Simulation summary

r2SCAN run on non-crystalline InGaZnO4 formed by cooling at 270 kelvin per picosecond, O atom (bonded to 1 In, 1 Ga and 2 Zn; 3.17 Å from the defect) at an O vacancy holding one H (charge +1; as H on metal; the missing O was bonded to 1 In, 1 Ga and 2 Zn; nearest metals Ga at 1.9 Å, Zn at 2.0 Å, In at 2.1 Å, Zn at 2.6 Å and Ga at 3.5 Å) (remark: not checked against measurements; a learned potential made the glass; without the cell's charged background, about 0.2 eV higher per unit of positive charge; with the core hole its sign may differ) finished: initial-state contribution to the O 1s binding energy shift from the average over O atoms in the defect-free film = -0.03 eV, initial-state O 1s core-level shift (CLS) from the same atom's binding energy in the pristine structure = 0.08 eV